DFT results

DFT-HSE06 gives a sheet of Ta2NbVTeSe7 a net magnetization of 0.20 Bohr magnetons per atom.